Calculated properties

gaseous Ga(acac)3, name: tris(acetylacetonato)gallium / binary-encounter-Bethe (BEB) theory on G0W0 levels//ωB97X-D3(BJ) (remark: not checked against measurements) / total ionisation cross section σ_ion for 10 eV electrons 0.905 Å² / total ionisation cross section σ_ion for 12 eV electrons 2.64 Å² / total ionisation cross section σ_ion for 15 eV electrons 7.01 Å² / total ionisation cross section σ_ion for 20 eV electrons 17.7 Å² / total ionisation cross section σ_ion for 30 eV electrons 33.6 Å² / total ionisation cross section σ_ion for 50 eV electrons 47.5 Å²
gaseous Hf(NH2)4, name: tetraamidohafnium / binary-encounter-Bethe (BEB) theory on G0W0 levels//ωB97X-D3(BJ) (remark: not checked against measurements) / total ionisation cross section σ_ion for 10 eV electrons 0.348 Å² / total ionisation cross section σ_ion for 12 eV electrons 1.48 Å² / total ionisation cross section σ_ion for 15 eV electrons 3.58 Å² / total ionisation cross section σ_ion for 20 eV electrons 7.28 Å² / total ionisation cross section σ_ion for 30 eV electrons 12.1 Å² / total ionisation cross section σ_ion for 50 eV electrons 16.0 Å²
gaseous AgCl(C2H4), name: chloro(ethylene)silver / binary-encounter-Bethe (BEB) theory on G0W0 levels//ωB97X-D3(BJ) (remark: not checked against measurements) / total ionisation cross section σ_ion for 10 eV electrons 0.128 Å² / total ionisation cross section σ_ion for 12 eV electrons 1.04 Å² / total ionisation cross section σ_ion for 15 eV electrons 2.86 Å² / total ionisation cross section σ_ion for 20 eV electrons 6.02 Å² / total ionisation cross section σ_ion for 30 eV electrons 10.5 Å² / total ionisation cross section σ_ion for 50 eV electrons 14.1 Å²
gaseous Mo(NtBu)Cl2, name: (tert-butylimido)dichloromolybdenum / binary-encounter-Bethe (BEB) theory on G0W0 levels//ωB97X-D3(BJ) (remark: not checked against measurements) / total ionisation cross section σ_ion for 10 eV electrons 0.197 Å² / total ionisation cross section σ_ion for 12 eV electrons 0.918 Å² / total ionisation cross section σ_ion for 15 eV electrons 3.92 Å² / total ionisation cross section σ_ion for 20 eV electrons 9.86 Å² / total ionisation cross section σ_ion for 30 eV electrons 18.0 Å² / total ionisation cross section σ_ion for 50 eV electrons 24.3 Å²
gaseous SnMeI3, name: triiodo(methyl)tin / binary-encounter-Bethe (BEB) theory on G0W0 levels//ωB97X-D3(BJ) (remark: not checked against measurements) / total ionisation cross section σ_ion for 10 eV electrons 0.143 Å² / total ionisation cross section σ_ion for 12 eV electrons 2.61 Å² / total ionisation cross section σ_ion for 15 eV electrons 7.08 Å² / total ionisation cross section σ_ion for 20 eV electrons 13.1 Å² / total ionisation cross section σ_ion for 30 eV electrons 20.0 Å² / total ionisation cross section σ_ion for 50 eV electrons 23.7 Å²
gaseous RhBr(CO), name: bromo(carbonyl)rhodium / binary-encounter-Bethe (BEB) theory on G0W0 levels//ωB97X-D3(BJ) (remark: not checked against measurements) / total ionisation cross section σ_ion for 10 eV electrons 0.217 Å² / total ionisation cross section σ_ion for 12 eV electrons 1.22 Å² / total ionisation cross section σ_ion for 15 eV electrons 3.22 Å² / total ionisation cross section σ_ion for 20 eV electrons 6.03 Å² / total ionisation cross section σ_ion for 30 eV electrons 9.87 Å² / total ionisation cross section σ_ion for 50 eV electrons 12.8 Å²
gaseous GeHI3, name: triiodogermane / binary-encounter-Bethe (BEB) theory on G0W0 levels//ωB97X-D3(BJ) (remark: not checked against measurements) / total ionisation cross section σ_ion for 10 eV electrons 0.0831 Å² / total ionisation cross section σ_ion for 12 eV electrons 2.25 Å² / total ionisation cross section σ_ion for 15 eV electrons 6.34 Å² / total ionisation cross section σ_ion for 20 eV electrons 11.6 Å² / total ionisation cross section σ_ion for 30 eV electrons 17.5 Å² / total ionisation cross section σ_ion for 50 eV electrons 20.4 Å²
gaseous Si(NCO)3, name: tris(isocyanato)silicon / binary-encounter-Bethe (BEB) theory on G0W0 levels//ωB97X-D3(BJ) (remark: not checked against measurements) / total ionisation cross section σ_ion for 10 eV electrons 0.0751 Å² / total ionisation cross section σ_ion for 12 eV electrons 0.275 Å² / total ionisation cross section σ_ion for 15 eV electrons 1.45 Å² / total ionisation cross section σ_ion for 20 eV electrons 4.19 Å² / total ionisation cross section σ_ion for 30 eV electrons 9.21 Å² / total ionisation cross section σ_ion for 50 eV electrons 14.1 Å²
gaseous SbH2(NHtBu), name: (tert-butylamido)dihydridoantimony / binary-encounter-Bethe (BEB) theory on Hartree-Fock orbitals with an ωB97M-V threshold (remark: not checked against measurements) / total ionisation cross section σ_ion for 10 eV electrons 0.402 Å² / total ionisation cross section σ_ion for 12 eV electrons 1.19 Å² / total ionisation cross section σ_ion for 15 eV electrons 3.03 Å² / total ionisation cross section σ_ion for 20 eV electrons 7.11 Å² / total ionisation cross section σ_ion for 30 eV electrons 13.0 Å² / total ionisation cross section σ_ion for 50 eV electrons 17.5 Å²
gaseous PbI3, name: lead triiodide / binary-encounter-Bethe (BEB) theory on G0W0 levels//ωB97X-D3(BJ) (remark: not checked against measurements; too low, as an outer core shell is left out) / total ionisation cross section σ_ion for 10 eV electrons 0.309 Å² / total ionisation cross section σ_ion for 12 eV electrons 3.10 Å² / total ionisation cross section σ_ion for 15 eV electrons 7.65 Å² / total ionisation cross section σ_ion for 20 eV electrons 13.1 Å² / total ionisation cross section σ_ion for 30 eV electrons 19.0 Å² / total ionisation cross section σ_ion for 50 eV electrons 21.6 Å²
gaseous IrOBr4, name: tetrabromooxoiridium / binary-encounter-Bethe (BEB) theory on Hartree-Fock orbitals with an ωB97M-V threshold (remark: not checked against measurements; its ionization threshold is unsure) / total ionisation cross section σ_ion for 10 eV electrons 0.00973 Å²
gaseous Sr(OH)2, name: dihydroxostrontium / binary-encounter-Bethe (BEB) theory on G0W0 levels//ωB97X-D3(BJ) (remark: not checked against measurements) / total ionisation cross section σ_ion for 10 eV electrons 0.174 Å² / total ionisation cross section σ_ion for 12 eV electrons 1.02 Å² / total ionisation cross section σ_ion for 15 eV electrons 2.27 Å² / total ionisation cross section σ_ion for 20 eV electrons 4.15 Å² / total ionisation cross section σ_ion for 30 eV electrons 6.41 Å² / total ionisation cross section σ_ion for 50 eV electrons 8.24 Å²
gaseous Al(NH2)3, name: triamidoaluminium / binary-encounter-Bethe (BEB) theory on G0W0 levels//ωB97X-D3(BJ) (remark: not checked against measurements) / total ionisation cross section σ_ion for 10 eV electrons 0.138 Å² / total ionisation cross section σ_ion for 12 eV electrons 0.851 Å² / total ionisation cross section σ_ion for 15 eV electrons 2.10 Å² / total ionisation cross section σ_ion for 20 eV electrons 4.61 Å² / total ionisation cross section σ_ion for 30 eV electrons 8.09 Å² / total ionisation cross section σ_ion for 50 eV electrons 10.9 Å²